Simulation summary

MgZnHg$_{4}$S$_{6}$ [Cm] / PBEsol / electron effective mass: 0.05 m0
IrNiP [P4/nmm] / TM / atomic volume: 11.9 Å³/atom
C$_{5}$H$_{7}$Br$_{2}$N$_{5}$ [Pnma] / LDA / calculated lowest direct band-gap energy E$_{dir}$: 2.333 eV
K2ZrTaS6 [Fm-3m] / HSE06 / polycrystalline Poisson's ratio ν (Hill average): 0.278 / polycrystalline longitudinal elastic wave velocity v$_{l}$: 5.946 km/s / polycrystalline transverse sound velocity: 3.295 km/s / elastic Debye temperature θ$_{D}$: 379.4 K
V$_{3}$Cu [Cmmm] / PBEsol (remark: without LO-TO splitting) / ω$_{max}$(Γ): 285 cm^-1
Ni$_{8}$Mg [I4/mmm], using the Ni$_{8}$Al cell parameters / MACE-MPA-0 (machine-learned potential) / bulk modulus B: 190 GPa
W$_{3}$SSe$_{5}$ [Cm] / GFN1-xTB (tight binding) (remark: doubtful: it relaxed to a cell whose proportions differ from the given one's by over 8%) / calculated lowest direct band-gap energy E$_{dir}$: 1.863 eV
Pb$_{2}$CdSnTe$_{4}$ [Cmme] / AM05 / density of states N(E) averaged over approximately E$_{F}$ ± 0.4 eV: 0.117 states/eV per atom